| Crystal | Symmetry | Case | Method | Remark | Result |
|---|---|---|---|---|---|
| SbAl3N2P2 | P3m1 | - | r2SCAN | - | ΔHf -0.50 eV atom⁻¹ |
| ordered Cs0.5Rb1.5IrSb2 | Amm2 | - | LDA | doubtful: the gap is so narrow that the bands may be crossed or inverted | computed bandgap 0.04 eV |
| Sc3As2Se | C2/m | C2/m-ordered | PBEsol | - | volume 19.8 A^3/atom |
| Ba2Zn7Ge | P-4m2 | - | optPBE-vdW | - | density of states N(E) averaged over approximately EF ± 0.2 eV 0.725 states/eV per atom |
| Au3AgBi2In2 | Fmmm | - | PET-MAD-S 1.6 (machine-learned potential) | doubtful: it relaxed to a cell whose proportions differ from the given one's by over 8% | Γ-point frequency of the computational cell's topmost phonon branch 125.0 1/cm; energy difference ΔE with respect to the Pmmm ordered configuration -38.03 meV atom⁻¹ |
| ordered NbGa0.5Al1.5 | R-3m | - | BEEF-vdW | - | K0 141 GPa |
| ordered Cu4Sn0.5Ge0.5 | P422 | under uniaxial strain of +1% in the [110] direction | HSE06 | - | density of states N(E) averaged over approximately EF ± 0.2 eV 0.173 states/eV per atom; E_strain 0.495 meV atom⁻¹; uniaxial tensile stress (negative in compression) 1.105 GPa |
| NbMn2Fe | P4/mmm | - | r2SCAN | doubtful: it relaxed to a cell whose proportions differ from the given one's by over 8% | ΔHf 0.11 eV atom⁻¹ |
| CoCuO4 | I41md | - | r2SCAN | - | density of states N(E) averaged over approximately EF ± 0.4 eV 0.526 states/eV per atom; spin polarization near EF -42.92 %; maximum spin magnetic moment on a single atom 0.909 μ_B |
| InGa4AlP6 | Pmm2 | - | HSE06 | - | computed minimum direct band gap 2.289 eV; median photon energy hν for optical transitions 5.481 eV |
| Ti3Ga | I4/mmm | - | r2SCAN | - | calculated density 5.451 g/cm3; mean nearest-neighbour (NN) spacing 2.757 Å; a-axis length 3.899 Å; c lattice constant 8.548 Å; mean bond length between the Ga site and its 12 nearest neighbours 2.848 Å |
| ScCo3B2 | P6/mmm | - | r2SCAN | - | lowest optical-branch frequency at the BZ center (negative for an imaginary mode) 164.3 1/cm |
| In4NSb3 | I222 | - | PBEsol | - | a-axis length 3.333 Å; lattice parameter b 7.675 Å; c lattice constant 14.75 Å; calculated density 7.382 g/cm3; mean nearest-neighbour (NN) spacing 2.518 Å; shortest Sb–X distance (X in the first shell) 2.928 Å |
| RbInAs | C2/m | - | HSE06 | - | computed bandgap 0.92 eV |
| CaNiF5 | Immm | - | PBEsol | doubtful: it relaxed to a cell whose proportions differ from the given one's by over 8% | net magnetic moment μ 0.00 Bohr magnetons per atom |
| WAl12 | Im-3 | - | HSE06 | - | density of states N(E) averaged over approximately EF ± 0.4 eV 0.251 states/eV per atom |
| W2Cu5Pt7Ni2 | I-42m | - | optB88-vdW | - | computed bandgap 0.00 eV |
| ordered Zr0.75Ti0.25As | P3m1 | 2.5 GPa | r2SCAN | - | a-axis length 3.760 Å; c lattice constant 12.62 Å; calculated density 6.679 g/cm3; mean nearest-neighbour (NN) spacing 2.641 Å; shortest As–X distance (X in the first shell) 2.532 Å; distance from arsenic to the furthest atom in its first coordination sphere 2.771 Å |
| Sn7S2Se2Te3 | R-3m | -1.2% biaxial strain in the (0001) plane | PBEsol | - | volume 27.1 A^3/atom |
| ZrNbSi2As2 | P4mm | - | r2SCAN | - | lowest optical-branch frequency at the BZ center (negative for an imaginary mode) 103.8 1/cm |
| hexagonal Sb2Te | P-3m1 | under uniaxial strain of -1.5% in the [11-20] direction | HSE06+D3(BJ) | - | volume 29.5 A^3/atom |
| Rb2KCrI6 | P-3m1 | - | SevenNet-l3i5 (machine-learned potential) | - | ΔHf -1.18 eV atom⁻¹ |
| Cd3Zn3S2Se4 | P3m1 | - | Stillinger-Weber (force field) | without LO-TO splitting | highest optical phonon frequency at Γ 422 1/cm |
| NaNiF3 | Pm-3m | - | r2SCAN | - | ΔHf -2.53 eV atom⁻¹ |
| Cu3AsS4 | Pmm2 | - | LDA | - | density of states N(E) averaged over approximately EF ± 0.4 eV 0.484 states/eV per atom |
| Ta2Ni3 | P4/nmm | - | LDA | - | density of states N(E) averaged over approximately EF ± 0.2 eV 0.494 states/eV per atom |
| Al2TaC2 | Immm | 3 GPa | r2SCAN | - | a-axis length 3.078 Å; lattice parameter b 4.002 Å; c lattice constant 9.476 Å; calculated density 7.366 g/cm3; mean nearest-neighbour (NN) spacing 2.048 Å; shortest Ta–X distance (X in the first shell) 2.175 Å |
| Mn6NiAl | Pm-3 | - | LDA | doubtful: it includes the strain energy of another functional's geometry | ΔHf 0.67 eV atom⁻¹ |
| Au2MgSiS3Se | Cm | - | PBEsol+D3(BJ) | - | computed minimum direct band gap 1.437 eV |
| SiCl2F3I | Cmce | 2 GPa | r²SCAN+D3(BJ) | without LO-TO splitting | highest optical phonon frequency at Γ 1030 1/cm |
| FeCoB2 | P21/m | ordered, space group P21/m, 40% unlike pairs | HSE06 | - | net magnetic moment μ 0.73 Bohr magnetons per atom |
| Ba2CdN2 | I4/mmm | under uniaxial strain of +0.5% in the [110] direction | WC | - | computed bandgap 0.34 eV |